| Crystal | Space group | Case | Functional | Remark | Result |
|---|---|---|---|---|---|
| ZrSi2 | Cmcm, no. 63 | glide by [100] on the (001) slip plane, slip between adjacent atomic layers 1.83 Å apart, cell setting with c < a < b | r2SCAN meta-GGA | not checked against measurements | unstable stacking energy, atoms relaxed only perpendicular to the fault plane 1941 mJ/m²; fraction of the full slip at which the generalized stacking fault energy peaks, relaxed only along the normal 0.5; τ_max (relaxed only along the normal) 21.96 GPa |
| amorphous Si3N4, surface groups: 4.3 NH2/nm² + 4.3 NH/nm² | - | trichloro(cyclopentadienyl)hafnium adsorbed on a full inhibitor layer of acetylacetone (enol) (bound by Hacac + NH2* → C5H7O2* + NH3; 3.4 per nm²), simulation cell cross-section 1.16 nm² | transition-state theory on ωB97M-V//r²SCAN+rVV10 | not checked against measurements; one patch of a glass that a learned potential made; the slab has a lower form; with estimated vibrations | Arrhenius parameter E_a of molecular desorption at 250 °C 1.15 eV; log10 of the rate coefficient for molecular desorption in s⁻¹ at 150 °C 7.0; log10 of the rate coefficient for molecular desorption in s⁻¹ at 250 °C 9.6; log10 of the rate coefficient for molecular desorption in s⁻¹ at 350 °C 11.4 |
| gaseous SbCl2(SH)⁻ | - | doublet, anion of: dichloro(sulfanyl)antimony | ωB97X-D3(BJ) | - | Hirshfeld partial charge on antimony 0.14 e; lowest Cl Hirshfeld atomic charge -0.48 e; highest Hirshfeld charge on any Cl atom -0.45 e; Hirshfeld (stockholder) charge of the sulphanyl (SH) ligand -0.21 e; Hirshfeld spin density on Sb 0.81; lowest Hirshfeld spin population on a single Cl atom 0.04 |
| C | Fd-3m, no. 227 | Nb substitutional (Nb_C) | HSE06 hybrid DFT | - | ZPL position for electron capture by a center of charge +1 2.83 eV; structural relaxation energy after a defect of charge +1 captures an electron 0.70 eV; mean phonon energy E_ph for capture of an electron by the +1 charge state 54 meV; classical barrier for nonradiative electron capture in the +1 charge state 1.61 eV; peak emission energy E_em for electron capture at charge +1 (if radiative) 2.13 eV; PL FWHM (300 K, electron capture, initial charge +1) 0.52 eV |
| lone Ca atom on a free-standing graphene membrane with a 21.8° tilt grain boundary consisting of pentagons and heptagons | - | - | HSE06+rVV10 on r²SCAN+rVV10 geometries | not checked against measurements | penetration barrier through the sheet from the landing site 10.29 eV |
| monoclinic HfO2 | P21/c, no. 14 | Ti interstitial defect (Ti_i) | HSE06 hybrid DFT | a lower state may be missing; less sure for a partly filled d or f shell; a charge may not be stable; the host's gap may be too narrow; this method missed its lab check | ε(+/0) − E_v 4.95 eV; E_c − ε(+/0) 0.73 eV; ε(0/-) − E_v 5.12 eV; E_c − ε(0/-) 0.56 eV; ε(-/2-) − E_v 5.50 eV; E_c − ε(-/2-) 0.18 eV |
| amorphous oxide of Ga and Zn in the atomic ratio 1:1 | - | Ga atom (neighbours O at 1.82, 1.83 and 1.92 Å; nearest metal Ga at 3.11 Å; 1.88 Å from the defect) with the most spin in its sphere at an O vacancy (charge +1; the missing O was bonded to 2 Ga and 1 Zn; nearest metals Ga at 1.9 Å, Ga at 1.9 Å, Ga at 3.5 Å, Ga at 3.6 Å and Zn at 3.6 Å) | HSE06 on r²SCAN geometries | not checked against measurements; a learned potential made the glass; the structure isn't a minimum in HSE06; this method's Ga and In couplings were 30 to 70% too small in two measured radicals; the isotropic part lacks core polarization; this form is never the stable one in HSE06 | ⁶⁹Ga Fermi-contact hyperfine constant 1559 MHz; smallest-magnitude principal component of the ⁶⁹Ga HFC tensor 1495 MHz; principal ⁶⁹Ga hyperfine coupling constant of intermediate magnitude 1496 MHz; ⁶⁹Ga hyperfine tensor eigenvalue of greatest magnitude 1688 MHz |
| a-SiO2 (4.1 OH/nm²) | - | etch step (*O)2SiF2 + PF3(g) → (*O)SiF3 + *OPF2 (PF3 breaking the Si-O back bond; once the site has reacted with 1 HF), cleavage of the 1.61 Å bond of the Si initially coordinated by F at 1.57 and 1.58 Å and O at 1.60 and 1.61 Å, cell area 1.45 nm² | RPBE//r²SCAN+rVV10 | not checked against measurements; one patch of a glass that a learned potential made; one site of one small amorphous model; the surface is metastable, as it has a lower form | energy of adsorption before reaction (negative = favourable) 0.08 eV; product energy minus the sum of the isolated reactant energies 0.18 eV; relative energy of the product at the best site found (separated reactants as zero) 0.20 eV |
| W native oxide, modeled as a-WO3 with 4.1 OH/nm² | - | reaction O-H* + Ru(EtCp)2 → O-Ru(EtCp)* + EtCpH (Ru(EtCp)2 = bis(ethylcyclopentadienyl)ruthenium), simulation cell cross-section 1.46 nm² | rev-vdW-DF2//r²SCAN+rVV10 | r2SCAN+rVV10 missed its lab check on barriers; a lower path may exist; one patch of a glass that a learned potential made | reaction barrier from the adsorbed state 0.97 eV; transition-state energy relative to the separated reactants 0.00 eV |
| surface reaction ScCl3(ads) + AlI2(ads) → AlClI2(ads) + ScCl2(ads) on Al/Sc-terminated Al3Sc(111) | - | - | optB88-vdW//rev-vdW-DF2 | this method puts whole depositions too far uphill | reaction energy relative to isolated adsorbed species, without coadsorbate interactions 0.67 eV |
| bare Ru(0001) | - | bis(cyclopentadienyl)ruthenium adsorbed on a full inhibitor layer of butanal (bound by butanal → C4H7O* + ½ H2; 3.8 per nm²), less one molecule per cell,, 1.57 nm² cell | r²SCAN+rVV10 | - | shortest distance from the molecule's H to the surface's Ru 3.01 Å; precursor Ru height above the top non-hydrogen atom of the undisturbed layer 1.2 Å; Q_Bader(adsorbate) 0.00 e |
| bixbyite In2O3 | - | Zn atom occupying an In lattice site (Zn_In), charge 0, spin 1/2, on the In site with 6 O at a mean 2.19 Å, about C2 symmetry, nucleus: In with 6 O at 2.12 to 2.24 Å, 2.24 Å from the atom with the most spin, mean of 2 alike | DD-PBE0 on HSE06 geometries | a lower, rearranged state exists; the isotropic part lacks core polarization | isotropic part of the ¹¹⁵In hyperfine interaction -64.0 MHz; b(¹¹⁵In) (A∥ = a + 2b) -0.90 MHz |
| ligand-loss step (cyclo[CCHCHCHCH])Rh(COD)(ad) → cyclo[CCHCHCHCH](ad) + Rh(COD)(ad) on the (211) facet of Rh | - | cod: 1,5-cyclooctadiene | RPBE//rev-vdW-DF2 | no saddle, and the path may rise further | barrier along the proposed path, relative to the adsorbed reactant 0.51 eV |
| CaRh2Ge2 | I4/mmm, no. 139 | - | RPBE | not checked against measurements | Fermi surface area (both spin channels included) 16.4 Å⁻²; v_F (Fermi-surface average) 6.44 ×10⁵ m/s; density of states at the Fermi level 0.315 states/(eV atom) |
| neutral aqueous hydrolysis of the Si–N linkage in a Si(OSiH3)(NH2)2-NHSiH3 cluster representing silicon oxynitride | - | in neat water with 3 additional explicit waters, associative route | ωB97M-V/SMD//B3LYP-D4 | this method missed its lab check | free energy of the product complex with respect to the isolated reactants at 25 °C -32.9 kJ/mol |
| anatase TiO2 | - | Fe atom occupying a Ti lattice site (Fe_Ti), charge -2, spin 2, about D2d symmetry, nucleus: Ti with 6 O at 1.87 to 2.02 Å, 3.02 Å from the atom with the most spin, mean of 4 alike | HSE06 hybrid DFT | hardly checked against measurements for such a metal | smallest-magnitude principal value of the ⁴⁷Ti hyperfine tensor -0.16 MHz; ⁴⁷Ti hyperfine matrix eigenvalue with the second-largest absolute value -0.20 MHz; ⁴⁷Ti hyperfine matrix eigenvalue with the largest absolute value -0.78 MHz; core-polarization contribution to the ⁴⁷Ti isotropic hyperfine coupling -0.02 MHz |
| ordered Sc0.125Al0.875N | Cm, no. 8 | Cl interstitial defect (Cl_i), ordered alloy, under the most favorable growth conditions for the defect, Δμ_Cl = -2.15 eV relative to the elemental phase | r²SCAN with HSE06 band edges | a lower state may be missing; not converged with the cell's size; the host itself is unstable; the chemical potentials are unsure; not checked against measurements | formation energy E_f of the defect with charge +1 for a Fermi level at the top of the valence band 5.43 eV; formation energy E_f of the defect with charge 0 for a Fermi level at the top of the valence band 7.70 eV; formation energy E_f of the defect with charge -1 for a Fermi level at the top of the valence band 10.76 eV; midgap formation energy 7.70 eV |
| silicon incorporated at one Al lattice site 2.9 Å beneath the NiAl(100) surface (Al-terminated) | - | - | r²SCAN+rVV10 on rescaled rev-vdW-DF2 geometries | the same calculation in rev-vdW-DF2 missed its lab check on pure metals | segregation energy relative to the equivalent site 5.7 Å below the surface (negative if this site is favored) 0.15 eV |
| clean Si(100)-p(2×2) with buckled dimers | - | N atom (in C2H6N; bonded to 2 C, and to Si of the surface) of reacted Ta(NMe2)5 (split into C6H18N3Ta (on Si) and 2 × C2H6N (on Si)), adsorption density 0.85 nm⁻² | PBEsol ΔSCF on r²SCAN+rVV10 geometries | its lab check passed, but had no case like this; other products may be lower | N 1s core ionization energy (relative to the vacuum level of the surface with no adsorbate, calibrated using one experimental peak) 403.49 eV |
| underdense amorphous InGaZnO4 of density 5.53 g/cm³ | - | Zn atom (neighbours O at 2.02, 2.03 and 2.12 Å; H at 1.66 Å; nearest metal Zn at 2.80 Å; 1.54 Å from the defect) at an O vacancy holding one H (charge +1; as H on metal; the missing O was bonded to 1 In and 2 Zn; nearest metals Zn at 1.5 Å, Zn at 1.6 Å, In at 2.5 Å, Ga at 2.9 Å and Zn at 3.4 Å) | r2SCAN meta-GGA | not checked against measurements; a learned potential made the glass; without the cell's charged background, about 0.2 eV higher per unit of positive charge; with the core hole its sign may differ | ΔE_B(Zn 1s, initial state) with respect to the pristine-film Zn average 0.70 eV; initial-state contribution to the Zn 1s binding energy shift, referenced to the same atom with no defect present 0.47 eV |
| α-Ga2O3 | R-3c, no. 167 | Pd atom occupying a Ga lattice site (Pd_Ga) | HSE06 hybrid DFT | this charge state isn't settled | d_NN(Pd–O) at q = -1 2.10 Å; Pd off-site displacement, q = -1 0.00 Å |
| Mo(110) slab with a p(2×1) array of O adatoms in threefold-coordinated hollows (½ monolayer) | - | O atom (bonded to C, and to 2 Mo of the surface) of intact adsorbed benzaldehyde, adsorption density 0.89 nm⁻² | RPBE ΔSCF on r²SCAN+rVV10 geometries | not checked against measurements | core-level O 1s binding-energy shift (relative to O bonded to C in gaseous benzaldehyde, after adding the adsorbate-free surface's work function) -1.50 eV |
| gas-phase ion-pair formation e⁻ + Zn(NEt2) → Zn⁺ + NEt2⁻ + e⁻ | - | - | B2GP-PLYP-D3(BJ)//ωB97X-D3(BJ) | not checked against measurements | reaction threshold energy from thermochemistry at 0 K 9.11 eV |
| 2H-MoSe2 | - | As interstitial defect (As_i) | r²SCAN+rVV10 | the spin is unsure; a lower state may be missing | unpaired-electron count n_unp at a net charge of +3 0.0; unpaired-electron count n_unp at a net charge of +2 1; unpaired-electron count n_unp at a net charge of -1 0.0; local magnetic moment on the As atom in charge state +2, within its PAW sphere 0.25 Bohr magnetons |